Calculated properties

| Crystal | System | Method | Remark | Stable charge across the gap of InP [e] |
|---|---|---|---|---|
| interstitial H near the interface of HfO2 on In-terminated InP(001) | 0.1 Å into the amorphous HfO2 from interface 2, the lower cation-terminated (001) face of InP against HfO2, bonded to 1 O at charge +1, bonded to 1 O at charge -1 | r²SCAN | one site in one model; shallow levels aren't counted | 1 |